Calculations on C3Ge3PbSi5 (P3m1) with DFT (PBEsol) yield a formation energy from the elements of 0.5 eV atom⁻¹.

With DFT (PBEsol), we obtain for C2SiTi (R3m) (biaxial ε∥ = +0.75%, (0001) plane) (remark: without LO-TO splitting) a highest optical phonon frequency at Γ of 747 1/cm.